Simulation summary

r2SCAN meta-GGA gives Mg5BaP4 (#164) a shear modulus of 32 GPa and a Young's modulus of 81 GPa. r2SCAN+rVV10 predicts that MnRbTe2 (#119) has a shear modulus of 10.4 GPa and a Young's modulus of 27 GPa. r2SCAN meta-GGA gives AlOHF2 (#9) a shear modulus of 73 GPa and a Young's modulus of 160 GPa. r2SCAN meta-GGA gives Pt3Zn2S2 (R-3m) a shear modulus of 38 GPa and a Young's modulus of 102 GPa. r2SCAN+rVV10 gives AuCs2ICl6 (#14) a shear modulus of 4 GPa and a Young's modulus of 11 GPa. r2SCAN meta-GGA gives Ru4Pt5Sb (Cmmm) a shear modulus of 79.3 GPa and a Young's modulus of 215 GPa. r2SCAN meta-GGA gives WCr2O6 (#162) a shear modulus of 147 GPa and a Young's modulus of 371 GPa. r2SCAN meta-GGA gives Lu7P3S6 (P-31m) (no spin) a shear modulus of 49 GPa and a Young's modulus of 117 GPa. r2SCAN+rVV10 gives SmCsS2 (#166) a shear modulus of 27.1 GPa and a Young's modulus of 67.9 GPa. r2SCAN meta-GGA gives orthorhombic MgGeN2 (Pna21) a shear modulus of 92 GPa and a Young's modulus of 232 GPa. r2SCAN meta-GGA predicts that BaPtPb3 (I4mm) has a shear modulus of 17 GPa and a Young's modulus of 47 GPa. DFT (PBE) gives FeW5B4 (#83) a shear modulus of 180 GPa and a Young's modulus of 456 GPa. r2SCAN meta-GGA gives CuBaB2O5 (#5) a shear modulus of 26 GPa and a Young's modulus of 69 GPa. r2SCAN+U gives VZrPb2O6 (#107) a shear modulus of 43 GPa. r2SCAN meta-GGA predicts that Tc2TiSi (#225) has a shear modulus of 93 GPa and a Young's modulus of 248 GPa. DFT (PBE) gives V2CrO3 (#123) (spin polarization neglected) a shear modulus of 147 GPa and a Young's modulus of 373 GPa. r2SCAN meta-GGA predicts that Ga3Li2 (#141) has a shear modulus of 38 GPa and a Young's modulus of 90 GPa. r2SCAN meta-GGA predicts that Ga4IrRhLi (#123) has a shear modulus of 37.4 GPa and a Young's modulus of 103 GPa. DFT (PBE) gives Ta2Ho3B10 (#191) a shear modulus of 207 GPa and a Young's modulus of 472 GPa. r2SCAN meta-GGA predicts that BaRh3In2 (P6/mmm) has a shear modulus of 52 GPa and a Young's modulus of 134 GPa. r2SCAN meta-GGA gives Fe4ScP2 (#136) (spin polarization neglected) a shear modulus of 120 GPa and a Young's modulus of 306 GPa. r2SCAN meta-GGA predicts that Ca3SiN3 (#148) has a shear modulus of 61 GPa and a Young's modulus of 151 GPa. r2SCAN meta-GGA gives GaNiHf (#189) a shear modulus of 93 GPa and a Young's modulus of 234 GPa. r2SCAN meta-GGA gives AlBeNi (#62) a shear modulus of 89 GPa and a Young's modulus of 223 GPa. r2SCAN meta-GGA predicts that Pb2Pt (#58) has a shear modulus of 18 GPa and a Young's modulus of 48 GPa. r2SCAN+rVV10 predicts that Hg3WO6 (P-1) has a shear modulus of 15 GPa and a Young's modulus of 40 GPa. r2SCAN+U predicts that FeSb2O6 (#162) has a shear modulus of 43.4 GPa and a Young's modulus of 118 GPa. r2SCAN+rVV10 predicts that LiBO2 (P2/c) has a shear modulus of 35.4 GPa and a Young's modulus of 87.7 GPa. r2SCAN meta-GGA gives Ta2WMoC3 (R3m) (no spin) a shear modulus of 168 GPa and a Young's modulus of 429 GPa. r2SCAN meta-GGA predicts that ReO2 (Pbcn) has a shear modulus of 168 GPa and a Young's modulus of 423 GPa. r2SCAN+rVV10 predicts that Bi2HgSe4 (Cmc21) has a shear modulus of 10 GPa and a Young's modulus of 28 GPa. r2SCAN meta-GGA gives geikielite (MgTiO3) (R-3) a shear modulus of 95.1 GPa and a Young's modulus of 242 GPa.